{"compound": "GaAl3In2N6", "space_group": "Pm", "method": "r²SCAN", "hole mass (harmonic mean over directions) [m_e]": 1.013, "energy of mixing from InGa2N3 and InAl2N3 in the Pmn21 structure [meV/atom]": -4.891}
{"compound": "Ag2Zn3Ga2", "space_group": "C2/m", "system": "(100) surface, 17.3 Å film", "method": "HSE06", "density of states within about 0.2 eV of the Fermi level [states/eV per atom]": 0.267}
{"compound": "Sn3CoMn2", "space_group": "Cmmm", "method": "r²SCAN", "density of states within about 0.4 eV of the Fermi level [states/eV per atom]": 0.535, "spin polarisation near the Fermi level [%]": -11.06, "largest spin moment on one atom [μB]": 3.515}
{"compound": "InPbCsBr4Cl2", "space_group": "C2", "method": "PBEsol", "mean distance from Cl to its nearest neighbour [Å]": 2.535, "mean distance from Br to its nearest neighbour [Å]": 2.687}
{"compound": "La2MgSiO6", "space_group": "R-3", "system": "Sb_Si center, 1 out of 4", "method": "PBEsol+D3", "calculated widest gap near the Fermi level [eV]": 3.943, "calculated gap between filled and empty levels [eV]": 0.000}
{"compound": "MgIrRhAl", "space_group": "F-43m", "method": "PET-OMat-S (machine-learned potential)", "volume [Å³/atom]": 14.2}
{"compound": "Ga2AlAg3S6", "space_group": "P31m", "method": "PBEsol", "remark": "doubtful", "hole mass (harmonic mean over directions) [m_e]": 0.550}
{"compound": "Mo3Re2S7Te3", "space_group": "Cm", "system": "sheet, 2 layers", "method": "r²SCAN", "remark": "doubtful", "work function [eV]": 5.25}